Computed values

crystal & symmetry & method & remark & enthalpy of mixing ΔH_mix from the P3m1 end members MgZnO2 and MgNiO2 [meV atom⁻¹] \\
\hline
Mg4Zn3NiO8 & P3m1, no. 156 & AM05+U & doubtful: it includes the strain energy of another functional's geometry & -6.920 \\